DFT results

DFT-r2SCAN predicts that Ca₈Sr (No. 139) has an incompressibility of 17 GPa.
DFT-r2SCAN predicts that AuPd₂Zr (No. 139) has an incompressibility of 179 GPa.
DFT-r2SCAN gives CdPdPt2O6 (Cmmm) an incompressibility of 213 GPa.
DFT-r2SCAN predicts that CGeNTi₃ (No. 164) has an incompressibility of 197 GPa.
DFT-r2SCAN gives AlCaFO₄Si (No. 15) an incompressibility of 140 GPa.
DFT-r2SCAN predicts that Gd2C3 (I-43d) has an incompressibility of 117 GPa.
DFT-r2SCAN gives LaNb₆Sn₅ (No. 166) an incompressibility of 130 GPa.
DFT-r2SCAN gives Ca₈N₄S (No. 216) an incompressibility of 54 GPa.
r2SCAN+U gives Ca₃Mo₂O₇ (No. 9) an incompressibility of 155 GPa.
DFT-r2SCAN predicts that O₄PbPt₂ (No. 2) has an incompressibility of 105 GPa.
r2SCAN+U predicts that BiMnO₅V (No. 2) has an incompressibility of 54 GPa.
DFT-r2SCAN predicts that Al₄CO₄ (No. 36) has an incompressibility of 138 GPa.
r2SCAN+rVV10 predicts that C₂₀H₁₆Cl₂N₂O₄Zn₂ (No. 2) has an incompressibility of 21 GPa.
DFT-r2SCAN predicts that InY₃Zn₂ (No. 123) has an incompressibility of 65 GPa.
r2SCAN+rVV10 gives AgBa₃S₆U (No. 167) an incompressibility of 50 GPa.
DFT-r2SCAN predicts that Dy3CuSnSe7 (P63) has an incompressibility of 56 GPa.
DFT-r2SCAN predicts that AgHf₂Mo (No. 123) has an incompressibility of 136 GPa.
DFT-r2SCAN predicts that AgCu₄Y₅ (No. 123) has an incompressibility of 74 GPa.
DFT-r2SCAN gives AgAl₃Sc₁₂ (No. 123) an incompressibility of 65 GPa.
DFT-r2SCAN predicts that BiCs₂F₆Tl (No. 225) has an incompressibility of 33 GPa.
r2SCAN+rVV10 predicts that K3SrCe2S6 (C2/m) has an incompressibility of 42 GPa.
DFT-r2SCAN predicts that BErO₃ (No. 15) has an incompressibility of 188 GPa.
DFT-r2SCAN gives TiRh6Ga (P4/mmm) an incompressibility of 246 GPa.
DFT-r2SCAN predicts that Co₄Ge₂Si₂Zr₃ (No. 71) has an incompressibility of 162 GPa.